Calculated properties

formula  system  functional  remark  molecular adsorption energy, E(surface + molecule) − E(surface) − E(molecule) [eV]
TiN(111) capped by 1 ML O in the next-layer N positions, with one in three O bearing H  bis(tert-butylimido)bis(dimethylamido)molybdenum adsorbed, supercell area of 1.62 nm²  r2SCAN+rVV10  not checked against measurements  -1.41
bare (111) face of copper  bis(cyclopentadienyl)dimethylhafnium adsorbed on a full inhibitor layer of 3-hexyne (bound by hexyne → C6H9* + ½ H2; 2.7 per nm²), supercell area of 1.48 nm²  rev-vdW-DF2//r2SCAN+rVV10  not checked against measurements  -0.50
bare Ru(0001)  bis(ethylcyclopentadienyl)ruthenium adsorbed on a full inhibitor layer of 1,3-diisopropylimidazol-2-ylidene (bound by IiPr → C9H15N2* + ½ H2; 1.9 per nm²), 1.57 nm² cell  rev-vdW-DF2//r2SCAN+rVV10  not checked against measurements  -0.58
bare (110) face of tungsten  (cyclopentadienyl)tris(dimethylamido)hafnium adsorbed on a full inhibitor layer of 1-octanethiol (bound by OctSH → C8H17S* + ½ H2; 6.1 per nm²), less one molecule per cell,, supercell area of 1.48 nm²  r2SCAN+rVV10  not checked against measurements  -0.60
amorphous SiO2 with 4.1 OH per nm²  bis(ethylcyclopentadienyl)ruthenium adsorbed on a full inhibitor layer of phenylphosphonic acid (bound by PhPO3H2 + OH* → PC6H6O3* + H2O; 3.4 per nm²), 1.45 nm² cell  rev-vdW-DF2//r2SCAN+rVV10  not checked against measurements; one patch of a glass that a learned potential made; the slab has a lower form  -0.61
surface-chlorinated (-111)-oriented monoclinic HfO2 carrying 2.3 terminally bound and 6.9 bridge-bonded Cl per nm²  tetrakis(dimethylamido)hafnium adsorbed, supercell area of 1.31 nm²  r2SCAN+rVV10  not checked against measurements; includes the strain of a crowded layer  -0.73
bare Rh(111)  MoCl5 adsorbed on a full inhibitor layer of butanethiol (bound by BuSH → C4H9S* + ½ H2; 7.0 per nm²), 0.99 nm² cell  r2SCAN+rVV10  not checked against measurements; r2SCAN+rVV10's magnetism here may be an artefact; the adsorbed precursor is ionized, so this holds only at about one per cell  -1.13
bare (110) face of molybdenum  MoCl5 adsorbed on a full inhibitor layer of iodoethane (bound by EtI → C2H5* + I*; 2.6 per nm²), less one molecule per cell,, supercell area of 1.54 nm²  optB88-vdW//r2SCAN+rVV10  not checked against measurements; the inhibitors move aside, over an unknown barrier  -4.62